Crystal, Case, Functional, Remark, Result
α-cristobalite SiO2(101) slab with single (Q3) silanols at a coverage of 4.9 nm⁻², "S atom (in C7H12HfNS; bonded to H and Hf; accepting an H bond from O, donating an H bond to O) of the adsorbed product of the step O-Hf(C5H5)(NMe2)2* + H2S → O-Hf(C5H5)(NMe2)(SH)* + HNMe2 (earlier: HfCp(NMe2)3 binds at O-H and loses NMe2 as HNMe2), coverage = 0.61/nm2", r²SCAN ΔSCF on r²SCAN+rVV10 geometries, not checked against measurements; the product may have lower forms, core-level S 2p3/2 binding-energy shift (relative to S bonded to 2 H in gaseous H2S) -2.34 eV; initial-state part of the S 2p3/2 shift (relative to S bonded to 2 H in gaseous H2S) -0.34 eV; final-state (screening) part of the S 2p3/2 shift (relative to S bonded to 2 H in gaseous H2S) -2.00 eV
bare Ru(0001), "S atom (bonded to H and C, and to 2 Ru of the surface) of intact adsorbed BuSH, coverage 0.99 per nm²", r²SCAN ΔSCF on r²SCAN+rVV10 geometries, "not checked against measurements; at best metastable, as a reacted form is lower", "core-level S 2p3/2 binding-energy shift (relative to S bonded to H and C in gaseous BuSH, after adding the adsorbate-free surface's work function) 0.02 eV; initial-state part of the S 2p3/2 shift (relative to S bonded to H and C in gaseous BuSH, after adding the adsorbate-free surface's work function) 3.31 eV; final-state (screening) part of the S 2p3/2 shift (relative to S bonded to H and C in gaseous BuSH, after adding the adsorbate-free surface's work function) -3.29 eV"
bare W(110), "S atom (in C4H9S; bonded to C, and to 3 W of the surface) of reacted BuSH (split into C4H9S (on W) and H (on W)), coverage 0.88 per nm²", RPBE ΔSCF on r²SCAN+rVV10 geometries, not checked against measurements; other products may be lower, "core-level S 2p3/2 binding-energy shift (relative to S bonded to H and C in gaseous BuSH, after adding the adsorbate-free surface's work function) -1.34 eV"
pristine CoSi2(111) terminated by a complete Si–Co–Si triple layer, "S atom (in SH; bonded to H, and to Si and Co of the surface) of reacted H2S (split into SH (on Co and Si) and H (on Co)), coverage = 0.91/nm2", r²SCAN ΔSCF on r²SCAN+rVV10 geometries, not checked against measurements; other products may be lower, "core-level S 2p3/2 binding-energy shift (relative to S bonded to 2 H in gaseous H2S, after adding the adsorbate-free surface's work function) -2.35 eV; initial-state part of the S 2p3/2 shift (relative to S bonded to 2 H in gaseous H2S, after adding the adsorbate-free surface's work function) 1.59 eV; final-state (screening) part of the S 2p3/2 shift (relative to S bonded to 2 H in gaseous H2S, after adding the adsorbate-free surface's work function) -3.94 eV"
"hydroxylated α-Al2O3(0001), with 15.3 bridging OH per nm²", "S atom (in CH3O3S, which has no bond to the surface; bonded to 3 O and C; accepting an H bond from O) of reacted MeSO3H (split into CH3O3S (with no bond to the surface) and H (on O)), coverage 0.73 per nm²", HSE06 ΔSCF on r²SCAN+rVV10 geometries, not checked against measurements; other products may be lower, core-level S 2p3/2 binding-energy shift (relative to S bonded to 3 O and C in gaseous MeSO3H) -2.55 eV
"ZrO2(-111) (monoclinic, hydroxylated, bridging OH at 4.5 nm⁻²)", "S atom (in CH3O3S; bonded to 3 O and C) of reacted MeSO3H (split into CH3O3S (on Zr) and H (on O)), coverage = 0.75/nm2", HSE06 ΔSCF on r²SCAN+rVV10 geometries, not checked against measurements; other products may be lower, core-level S 2p3/2 binding-energy shift (relative to S bonded to 3 O and C in gaseous MeSO3H) -1.28 eV
adsorbate-free Rh (111) facet, "S atom (bonded to 3 Rh of the surface) of reacted COS (split into CO (on Rh) and S (on Rh)), coverage = 1.01/nm2", RPBE ΔSCF on r²SCAN+rVV10 geometries, not checked against measurements; other products may be lower, "core-level S 2p3/2 binding-energy shift (relative to S bonded to C in gaseous COS, after adding the adsorbate-free surface's work function) -3.95 eV"
"Si(100)-(2×1), with one OH and one H on each dimer, and every OH on the same side of the row", "S atom (bonded to 2 Si of the surface) of adsorbed atomic S, coverage 0.85 per nm²", HSE06 ΔSCF on r²SCAN+rVV10 geometries, not checked against measurements; a bond of the surface opens, core-level S 2p3/2 binding-energy shift (relative to S bonded to 2 H in gaseous H2S) -3.94 eV